Calculated properties

Bi2 S2 Se1 (No. 160) was studied in r2SCAN+rVV10, where its orientationally averaged effective hole mass (harmonic average) equals 0.471 m0. Ca1 Cl1 Cs1 S1 (No. 160) was studied in DFT-LDA (remark: doubtful), where its orientationally averaged effective hole mass (harmonic average) equals 1.560 m0. scheelite lutetium niobate was studied in DFT-LDA, where its orientationally averaged effective hole mass (harmonic average) equals 1.956 m0. Within DFT-LDA, Cd1 In2 O6 Si1 (No. 148) is found to have an orientationally averaged effective hole mass (harmonic average) of 1.540 m0. Within r2SCAN meta-GGA, Br4 Cd1 K2 (No. 12) (remark: doubtful) is found to have an orientationally averaged effective hole mass (harmonic average) of 1.187 m0. Cl6 Fr2 In1 Tl1 (No. 225) was studied in DFT (PBEsol), where its orientationally averaged effective hole mass (harmonic average) equals 0.644 m0, its Hill shear modulus equals 7.70 GPa, its modulus of elasticity (Hill average) equals 20.66 GPa, its C11 equals 46.01 GPa and its C12 equals 9.55 GPa. Within MS1, ZnSnF6 (Fm-3m) (remark: doubtful) is found to have an orientationally averaged effective hole mass (harmonic average) of 1.213 m0. Within DFT (PBEsol), Na2MgBrClI2 (Immm) (remark: doubtful) is found to have an orientationally averaged effective hole mass (harmonic average) of 0.961 m0. N2 O1 Si1 Ti1 (No. 107) was studied in AM05, where its orientationally averaged effective hole mass (harmonic average) equals 0.717 m0. Within HLE17, Cl4 K1 O2 Rb1 Ru1 (No. 119) (remark: doubtful) is found to have an orientationally averaged effective hole mass (harmonic average) of 3.926 m0. Within WC, KLiTe (P-6m2) (remark: doubtful) is found to have an orientationally averaged effective hole mass (harmonic average) of 1.335 m0. Ba1 Hf1 Se3 (No. 2) was studied in AM05 (remark: doubtful: the gap is so narrow that the bands may be inverted), where its orientationally averaged effective hole mass (harmonic average) equals 0.360 m0. Al4 As2 In1 P3 (No. 160) was studied in MGGAC, where its orientationally averaged effective hole mass (harmonic average) equals 0.428 m0. Within vdW-DF2, Na4Ta3NbO12 (Im-3m) (remark: doubtful) is found to have an orientationally averaged effective hole mass (harmonic average) of 1.743 m0. Ca1 I6 Rh1 Tl1 (No. 149) was studied in r2SCAN meta-GGA (remark: doubtful), where its orientationally averaged effective hole mass (harmonic average) equals 0.501 m0. Within DFT (PBEsol), Cd3Zn2Te5 (I-4m2) is found to have an orientationally averaged effective hole mass (harmonic average) of 0.154 m0, a Hill shear modulus of 17.14 GPa, a modulus of elasticity (Hill average) of 45.57 GPa, a C11 of 71.45 GPa and a C12 of 24.10 GPa. Within DFT-LDA, O6 Os1 Rb2 Sr1 (No. 225) (remark: doubtful) is found to have an orientationally averaged effective hole mass (harmonic average) of 2.872 m0. Within MGGAC, Al1 In1 P1 Sb1 (No. 26) is found to have an orientationally averaged effective hole mass (harmonic average) of 0.312 m0. Al2 S1 Te2 (No. 44) was studied in DFT-LDA, where its orientationally averaged effective hole mass (harmonic average) equals 0.554 m0. Hg3 Te5 Zn2 (No. 119) was studied in HLE16, where its orientationally averaged effective hole mass (harmonic average) equals 0.142 m0. Ca2 La1 Nb1 O6 (No. 87) was studied in r2SCAN+D3(BJ)-ATM (remark: doubtful), where its orientationally averaged effective hole mass (harmonic average) equals 1.586 m0. Within r2SCAN meta-GGA, Li2Al2Se3Te (C2) (remark: doubtful) is found to have an orientationally averaged effective hole mass (harmonic average) of 0.617 m0. Cu2 Mg1 S4 Si1 (No. 121) was studied in DFT-LDA, where its orientationally averaged effective hole mass (harmonic average) equals 0.591 m0, its Hill shear modulus equals 29.48 GPa, its modulus of elasticity (Hill average) equals 79.63 GPa, its C11 equals 118.0 GPa and its C12 equals 81.57 GPa. K2 S2 Sb1 Sc1 Te2 (No. 10) was studied in r2SCAN+rVV10 (remark: doubtful), where its orientationally averaged effective hole mass (harmonic average) equals 0.473 m0.